First-principles data

tetragonal CoPd4Ni2Cu (P4mm), +2% (001) biaxial strain, out-of-plane dimension fixed by DFT (PBEsol) -> mean nearest-neighbour distance 2.615 Å, shortest Pd–neighbor distance in the first coordination shell 2.607 Å, largest Pd–ligand distance in the first coordination shell 2.725 Å
orthorhombic Al2BAs3 (Imm2), under +1.5% shear between [001] and [100] by DFT (PBEsol) -> mean nearest-neighbour distance 2.211 Å, shortest As–neighbor distance in the first coordination shell 2.082 Å, largest As–ligand distance in the first coordination shell 2.464 Å
monoclinic Pt6Mn5Fe (C2/m), constrained to the Ni6Mn5Fe lattice by DFT (PBEsol) (remark: doubtful) -> mean nearest-neighbour distance 2.403 Å, ⟨d⟩ from the Pt site to its 12 NNs 2.489 Å
hexagonal ordered SnSe1.5Te0.5 (P-6m2), constrained to the Ti2Se3Te lattice by r2SCAN+rVV10 -> mean nearest-neighbour distance 2.774 Å, ⟨d⟩ from the Sn site to its 6 NNs 2.775 Å